First-principles data

According to r2SCAN+rVV10, MoO2Cl2 adsorbed on a full inhibitor layer of acetylacetone (enol) (bound by Hacac → C5H7O2* + H*; 0.7 per nm²) on amorphous SiO2 with 4.1 OH per nm² (1.45 nm² cell) (remark: not checked against measurements; one patch of a glass that a learned potential made; the slab has a lower form) has a molecular adsorption energy (negative if bound) of -0.93 eV.

According to ωB97M-V//r2SCAN+rVV10, Mo(CO)6 adsorbed on a full inhibitor layer of hexafluoroacetylacetone (enol) (bound by Hhfac + NH2* → C5HO2F6* + NH3; 1.7 per nm²) on amorphous Si3N4 with 4.3 NH2 and 4.3 NH per nm² (1.16 nm² cell) (remark: not checked against measurements; one patch of a glass that a learned potential made; the slab has a lower form) has a molecular adsorption energy (negative if bound) of -0.50 eV.

According to rev-vdW-DF2//r2SCAN+rVV10, HfI4 adsorbed on a full inhibitor layer of butanal (bound by butanal → C4H7O* + ½ H2; 4.0 per nm²) on bare W(110) (1.48 nm² cell) (remark: not checked against measurements) has a molecular adsorption energy (negative if bound) of -0.34 eV.

According to rev-vdW-DF2//r2SCAN+rVV10, (1,3-cyclohexadiene)(p-cymene)ruthenium adsorbed on a full inhibitor layer of (dimethylamino)trimethylsilane (bound by SiMe3(NMe2) → SiC5H14N* + ½ H2; 1.9 per nm²) on Ru (0001), bare (supercell area of 1.57 nm²) (remark: not checked against measurements) has a molecular adsorption energy (negative if bound) of -0.51 eV.